Simulation summary

YAu2In, (110)-oriented film, about 7 Å thick, with Cu for the outermost Au by PBEsol -> E_vac − EF 3.7 eV
Y3Au2Zn3 (110) [Cmcm], 8.1 Å film by HSE12 -> E_vac − EF 3.5 eV
La5NS4 (11-20) [R-3m], 4.0 Å film by r²SCAN -> E_vac − EF 2.3 eV
MgRh2Ni (100) [I-4m2], 3.7 Å film by PBEsol -> E_vac − EF 4.2 eV
Sc6MnAs2 [P-62m], (10-10) surface, 12.5 Å film by PBEsol -> E_vac − EF 3.1 eV
Hf4NbN4 (001) [I4/m], 6.8 Å film by r²SCAN+rVV10 -> E_vac − EF 3.1 eV
MgRuAs (10-10) [P-62m], 11.6 Å film by HSE06 -> E_vac − EF 4.1 eV
CaPtZn2 (11-20) [R3m], 6.5 Å film by r²SCAN -> E_vac − EF 3.4 eV
MgZn2 [C2/c], (001) surface, 7.2 Å film by PBEsol -> E_vac − EF 3.8 eV
Rh5Cu [P4/mmm], (101) surface, 7.8 Å film by PBEsol -> E_vac − EF 4.8 eV
ZrTiCoPd (110) [P4mm], 6.3 Å film by r²SCAN -> E_vac − EF 3.8 eV
CoCu3In6 (11-20) [P3m1], 8.9 Å film by HSE06 -> E_vac − EF 4.3 eV
ScPtAgIn, (110)-oriented film, about 12 Å thick, with Li for the outermost Ag by HSE06 -> E_vac − EF 3.2 eV
HfTaS2TeSe, sheet by r²SCAN+rVV10 -> E_vac − EF 4.9 eV
tungsten digermanide (101) [I4/mmm], 15.3 Å film by HSE06 -> E_vac − EF 4.9 eV
CaSc2In3 (101) [P4/mmm], 13.6 Å film by r²SCAN -> E_vac − EF 3.5 eV
Mn2Fe5Al (100) [I4/mmm], 9.7 Å film by PBEsol -> E_vac − EF 4.9 eV
ScPt2Zn (110) [P4/mmm], 9.3 Å film by LDA -> E_vac − EF 4.6 eV
Ti4AlC2S (11-20) [P-6m2], 6.2 Å film by r²SCAN -> E_vac − EF 3.5 eV
Mn3Fe3Co (11-20) [R3m], 3.6 Å film by PBEsol (remark: not the ground state; doubtful) -> E_vac − EF 4.1 eV
Nb2CN [P63/mmc], (11-20) surface, 4.7 Å film by r²SCAN+SOC -> E_vac − EF 3.8 eV
ordered WSi1.5Ge0.5 (010) [Amm2], 9.1 Å film by PBEsol -> E_vac − EF 4.5 eV
Fe2Ir (100) [C2/m], 4.2 Å film by HSE06 -> E_vac − EF 4.2 eV
FeSi2, (110) film, about 8 Å thick, with Co for the outermost Fe by PBEsol -> E_vac − EF 4.9 eV
RuNi8 (101) [I4/mmm], 12.7 Å film by r²SCAN -> E_vac − EF 4.6 eV
AgSn2Bi (001) [Cmcm], 4.3 Å film by r²SCAN -> E_vac − EF 4.5 eV
Co3Cu2Al2 (11-20) [R3m], 3.9 Å film by N12 -> E_vac − EF 4.0 eV
Hf2NiGeSi (010) [C2/m], 7.7 Å film by r²SCAN -> E_vac − EF 4.4 eV
PtNi3 (010) [C2/m], 3.9 Å film by r²SCAN -> E_vac − EF 4.5 eV
YZrGe [P4/nmm], (100) surface, 8.3 Å film by PBEsol -> E_vac − EF 3.4 eV
Sc5AsTe5 (100) [C2/m], 12.0 Å film by HSE06 -> E_vac − EF 3.8 eV
tetragonal Heusler Rh2CoSb (100), 3.9 Å film by HSE06 -> E_vac − EF 4.4 eV